formula  symmetry  system  functional  computed band gap [eV]
K2O5S2 (0 1 0)  P21/m, No. 11  9.2 Å film  HISS  5.14
Fe5NiPd3Pt (1 1 0)  P4mm, No. 99  3.7 Å film  HSE06  0.00
NbW4 (1 0 0)  C2/m, No. 12  19.4 Å film  HSE06  0.00
Sc6CN2  C2/m  (100) surface, 6.9 Å film  HSEsol  0.00
Heusler DyInPd2  -  -  r2SCAN  0.00
C3N2Zr6 (1 1 0)  C2/m, No. 12  4.7 Å film  HSE06  0.00
BiO4Se2Y3  Amm2, No. 38  -  SG4  1.71
HfRh5Y4  P4/mmm, No. 123  -  HSE06  0.00
Mn2CoZn  -  (110) film, about 8 Å thick, with Hg for the outermost Zn  HSE06  0.00
BPt2Rh  Pmmn, No. 59  -  r2SCAN+SOC  0.00
FLaO3Si  P-62m, No. 189  -  MN12-SX  5.22
Ag2Zn4AlGaSe8  Amm2  -  DD-RSH-CAM  2.30